First-principles data

Task: estimate the r2SCAN meta-GGA result for the Au3Hf2Pd(110) surface (P4mm, #99) (slab thickness = 9.9 Å).
Answer: specific surface energy 1.5 J m-2